First-principles data

r2SCAN meta-GGA run on Ta-Nb-Co-Al compound TaNb₂Co₂Al₇ (space group Cm, no. 8) (remark: doubtful: the average over energy may be far from the value at the Fermi level itself, and can even change the other way) finished: D(E) averaged from about 0.4 eV below to about 0.4 eV above EF = 0.611 states/eV per atom
DFT (PBEsol) run on Cu-Rh-Al compound CuRhAl₁₂ (space group R3̄, no. 148) finished: D(E) averaged from about 0.4 eV below to about 0.4 eV above EF = 0.368 states/eV per atom
mBEEF run on Hf-Ti-Co-Au compound HfTi₃Co₂Au₂ (space group Cm, no. 8), at p = 5 GPa finished: D(E) averaged from about 0.4 eV below to about 0.4 eV above EF = 0.754 states/eV per atom
DFT (PBEsol) run on Sc4AsTeSe3 (space group P1), Cm order finished: D(E) averaged from about 0.4 eV below to about 0.4 eV above EF = 0.318 states/eV per atom